Zn8Se7Te [R3m], +1.5% uniaxial strain along [0001], other dimensions held / PBEsol / average nearest-neighbor distance 2.468 Å / shortest Se–X distance (X in the first shell) 2.445 Å / longest Se–X distance (X = first-shell neighbor) 2.467 Å
ZrTaNbN₃ [Amm2], +1.5% uniaxial strain along [100], other dimensions held / PBEsol / average nearest-neighbor distance 2.200 Å / shortest Zr–X distance (X in the first shell) 2.254 Å / longest Zr–X distance (X = first-shell neighbor) 2.307 Å
cubic perovskite rubidium copper trifluoride, on the lattice of RbFeF3 / PBEsol / average nearest-neighbor distance 2.239 Å / average of the 6 shortest interatomic distances from the Cu site 2.067 Å
Zn₂GeSiN₄ [Pc], -1.5% uniaxial strain along [001], other dimensions held / PBE / average nearest-neighbor distance 1.837 Å / shortest N–X distance (X in the first shell) 1.746 Å / longest N–X distance (X = first-shell neighbor) 2.066 Å
Sr2HfSnO6 [I4/m], on the lattice of Sr2RuSnO6 / PBE / average nearest-neighbor distance 2.157 Å / average of the 6 shortest interatomic distances from the Hf site 2.052 Å
LaPt₂Si [R3̄m], on the lattice of LaNi2Si / PBEsol / average nearest-neighbor distance 2.525 Å / average of the 6 shortest interatomic distances from the Pt site 2.555 Å
NaLiTaNbO₆ [R3], +1.5% biaxial strain in the (0001) plane, other dimensions held / PBEsol / average nearest-neighbor distance 1.979 Å / shortest Li–X distance (X in the first shell) 2.169 Å / longest Li–X distance (X = first-shell neighbor) 2.343 Å
double perovskite MgLa₂ZrO₆, +1.5% uniaxial strain along [100], other dimensions held / PBEsol / average nearest-neighbor distance 2.154 Å / shortest Zr–X distance (X in the first shell) 2.090 Å / longest Zr–X distance (X = first-shell neighbor) 2.103 Å